Computed values

optB88-vdW predicts that a neutral manganese-on-vanadium antisite defect (14-fold site) in Mn4 V3 W1 (space group Pmmm, orthorhombic) (32-atom supercell, referenced to the pure elements) (remark: doubtful: it includes the strain energy of another functional's geometry) has a formation energy of 0.70 eV.
DFT (PBEsol) gives a neutral phosphorus vacancy in Al1 In3 N3 P1 (space group P3m1, trigonal) (32-atom supercell, referenced to the pure elements) a formation energy of -0.40 eV.
DFT (PBEsol) predicts that a neutral V-on-Br antisite (next to 3 V) in a sheet of V2CdBr6 (27-atom cell, from the pure elements) (remark: not the ground state; doubtful) has a formation energy of 5.00 eV.
SevenNet-l3i5 (machine-learned potential) predicts that a neutral F interstitial in SnZnGe2O6 (space group R3) (40-atom cell, from the pure elements) has a formation energy of -1.48 eV.
r2SCAN meta-GGA gives a neutral lanthanum vacancy in Ag1 La2 Rh4 Sb3 (space group P-4m2, tetragonal) (30-atom supercell, referenced to the pure elements) a formation energy of 4.53 eV.
DFT (PBEsol) gives a neutral N vacancy in Ga5N2As3 (space group C2) (30-atom cell, from the pure elements) a formation energy of 1.97 eV.
vdW-DF-C09 gives a neutral germanium-on-tellurium antisite defect (site 6 of 7) in Ge2 S1 Sb4 Te7 (space group Pm, monoclinic) (28-atom supercell, referenced to the pure elements) (remark: doubtful: it includes the strain energy of another functional's geometry) a formation energy of 1.36 eV.
r2SCAN+D3(BJ)-ATM gives a neutral nitrogen vacancy (next to 4 Y and 2 Zr) in N8 Y5 Zr3 (space group R-3m, rhombohedral) (32-atom supercell, referenced to the pure elements) a formation energy of 4.54 eV.
AM05 gives a neutral silver vacancy in AgInTe₂ (silver indium telluride) (space group P-4m2, tetragonal) (32-atom supercell, referenced to the pure elements) (remark: doubtful: it includes the strain energy of another functional's geometry) a formation energy of 0.64 eV.
rSCAN gives a neutral rubidium vacancy in Cl2 F2 Rb1 Sc1 (space group P4/mmm, tetragonal) (24-atom supercell, referenced to the pure elements) (remark: doubtful: it includes the strain energy of another functional's geometry) a formation energy of 5.86 eV.
PET-MAD-S 1.6 (machine-learned potential) predicts that a neutral copper vacancy in cubic potassium copper fluoride (40-atom supercell, referenced to the pure elements) has a formation energy of 1.92 eV.
PET-OMat-S (machine-learned potential) gives a neutral silicon vacancy (14-fold site) in Hf1 Mo1 Si4 (space group P4/mmm, tetragonal) (24-atom supercell, referenced to the pure elements) (remark: doubtful: a label or description may not fit the structure that was computed) a formation energy of 2.16 eV.